Calculations on Mg2PbHg3Se3Te3 [Cm] with r²SCAN yield an electron effective mass m* of 0.09 m_e.
Calculations on RbKAu2C4 [P-4m2] with DFT-LDA yield an electron effective mass m* of 0.24 m_e.
Calculations on Rb2LaScS4 [P2/m] with mBEEF (remark: doubtful) yield an electron effective mass m* of 0.90 m_e.
Calculations on trigonal ordered Cd₀.₂₅Mg₀.₇₅Se₀.₂₅Te₀.₇₅ [P3m1, trigonal] with GLLB-SC yield an electron effective mass m* of 0.18 m_e.
Calculations on monoclinic AuCuK₂S₂ [C2/m, monoclinic] with TASK yield an electron effective mass m* of 0.42 m_e.
Calculations on RbK2NaCl4 [P2/m] with TM yield an electron effective mass m* of 0.44 m_e.
With rev-vdW-DF2, we obtain for monoclinic BaIn₂SeTe₃ [C2, monoclinic] an electron effective mass m* of 0.28 m_e.
Calculations on orthorhombic Fr₂Se₃ [Cmc2₁, orthorhombic] with rMS-RPBEl yield an electron effective mass m* of 0.68 m_e.
Calculations on LiScTe2 [R-3m] with LDA (VWN) yield an electron effective mass m* of 0.52 m_e.
With HSE, we obtain for Zn2CdTeO6 [R3] an electron effective mass m* of 0.26 m_e.
Calculations on triclinic O₁₂PbSn₇ [P1, triclinic] with GGA-PBEsol yield an electron effective mass m* of 0.91 m_e.
With MS2, we obtain for rhombohedral CdPb₃STe₃ [R3m, rhombohedral] an electron effective mass m* of 0.22 m_e.